RPBE gives oxygen vacancy near the HfO2/Si(001) interface (1.1 Å into the amorphous HfO2 from interface 1, the upper (001) face of Si against HfO2, total charge 0, reaction: the O vacancy + H2 → 2 H on its cations) (remark: one path at one site in one model; the bonds that change differ from those named; more than one step, with one saddle converged; not checked against measurements) an energy of the transition state with respect to the neutral site plus free H2 of 1.33 eV.
HSE06 on r2SCAN+rVV10 geometries gives w-AlN:Fe with Fe at 4.17% of cation sites (no applied stress, one quasirandom Al46Fe2N48 supercell, single-domain homogeneous reversal by way of the h-BN-type structure) a calculated band gap Eg (at the transition state) of 2.67 eV.